First-principles data

| Compound | System | Theory | Shortest bond from adsorbate H to surface Ni [Å] |
|---|---|---|---|
| adsorbed H atom on Al/Ni-terminated NiAl(110) in the presence of preadsorbed Ni (22.4 atoms nm⁻²) | slab area 0.94 × 10⁻¹⁴ cm² per cell | rev-vdW-DF2 | 1.69 |